{"formula": "gas-phase reaction HfCl4(SMe2) → HfCl4 + Me2S", "xc": "r2SCAN-D4//PBE0-D3(BJ)", "remark": "not checked against measurements", "bond dissociation enthalpy, ΔH_298 [kJ mol⁻¹]": 71.9}
{"formula": "gas-phase reaction SnH3(OH) → SnH2(OH) + H", "xc": "PBE0-D3(BJ)", "bond dissociation enthalpy, ΔH_298 [kJ mol⁻¹]": 297.8, "reaction entropy at 298 K and 1 bar [J/(mol K)]": 116}
{"formula": "the gas-phase reaction TeMe(SH) → TeMe + SH", "xc": "ωB97M-V//PBE0-D3(BJ)", "remark": "not checked against measurements; spin-orbit coupling is treated only roughly", "bond dissociation enthalpy, ΔH_298 [kJ mol⁻¹]": 215.6, "ΔG_r at 298 K and 1 bar [kJ mol⁻¹]": 177, "ΔG_r at 500 K and 1 bar [kJ mol⁻¹]": 150, "ΔG_r at 700 K and 1 bar [kJ mol⁻¹]": 123}
{"formula": "gas-phase reaction InCl2Br → InClBr + Cl", "xc": "ωB97M(2)//PBE0-D3(BJ)", "remark": "not checked against measurements", "bond dissociation enthalpy, ΔH_298 [kJ mol⁻¹]": 358.9}
{"formula": "gas-phase reaction Zr(MeCp)Me3 → Zr(MeCp)Me2 + Me", "xc": "r2SCAN-D4//PBE0-D3(BJ)", "remark": "not checked against measurements", "bond dissociation enthalpy, ΔH_298 [kJ mol⁻¹]": 282.5}
{"formula": "gas-phase reaction Pd(allyl)(hfac) → Pd(allyl) + hfac", "case": "hfac: hexafluoroacetylacetonato", "xc": "ωB97M-V//PBE0-D3(BJ)", "remark": "not checked against measurements; unsure, as CCSD(T) disagrees", "bond dissociation enthalpy, ΔH_298 [kJ mol⁻¹]": 405.2, "ΔG_r at 298 K and 1 bar [kJ mol⁻¹]": 337, "ΔG_r at 500 K and 1 bar [kJ mol⁻¹]": 290, "ΔG_r at 700 K and 1 bar [kJ mol⁻¹]": 242}
{"formula": "gas-phase reaction PH2(NH2) → PH2 + NH2", "xc": "ωB97M(2)//PBE0-D3(BJ)", "remark": "not checked against measurements", "bond dissociation enthalpy, ΔH_298 [kJ mol⁻¹]": 324.4}
{"formula": "gas-phase reaction WBr4 → WBr3 + Br", "xc": "CCSD(T)//PBE0-D3(BJ)", "bond dissociation enthalpy, ΔH_298 [kJ mol⁻¹]": 307.7}
{"formula": "gas-phase reaction Hf(vinyl)Cl3 → HfCl3 + vinyl", "xc": "CCSD(T)//PBE0-D3(BJ)", "remark": "not checked against measurements", "bond dissociation enthalpy, ΔH_298 [kJ mol⁻¹]": 354.2}
{"formula": "gas-phase reaction SiMe3(hfac) → SiMe3 + hfac", "case": "hfac: hexafluoroacetylacetonato", "xc": "PBE0-D3(BJ)", "remark": "not checked against measurements", "bond dissociation enthalpy, ΔH_298 [kJ mol⁻¹]": 427.6, "reaction entropy at 298 K and 1 bar [J/(mol K)]": 197}
{"formula": "gas-phase reaction As(CF3)3 → As(CF3)2 + CF3", "xc": "ωB97M(2)//PBE0-D3(BJ)", "bond dissociation enthalpy, ΔH_298 [kJ mol⁻¹]": 261.3}
{"formula": "gas-phase reaction Si(NMe2)3(iPr-amd) → Si(NMe2)3 + iPr-amd", "case": "iPr-amd: N,N'-diisopropylacetamidinato", "xc": "r2SCAN-D4//PBE0-D3(BJ)", "remark": "not checked against measurements", "bond dissociation enthalpy, ΔH_298 [kJ mol⁻¹]": 361.8}